Computed values

We ran diffusion Monte Carlo on cohesion (with LDA's fixed nodes, against r2SCAN+rVV10) on CaAs2O6 (No. 162) and found that its ΔE_coh (DMC − DFT) is -0.12 eV per atom.